## W-doped β-Ga2O3 (C2/m, 2.5% of Ga sites substituted, 9.5×10²⁰ cm⁻³), periodic array of neutral dopants, site beside 6 O, at the undoped r2SCAN lattice, no spin-orbit coupling
r2SCAN meta-GGA results
remark: not checked against measurements; dopant states pin the Fermi level, so the carrier count is an estimate
mean energy of the majority-spin W d level in the conduction band (above the valence band edge): 3.40 eV
bottom of the majority-spin W d level in the conduction band (above the valence band edge): 3.36 eV
top of the majority-spin W d level in the conduction band (above the valence band edge): 3.45 eV
filling of the majority-spin W d level in the conduction band: 96 %
share on W of the majority-spin W d level in the conduction band: 77 %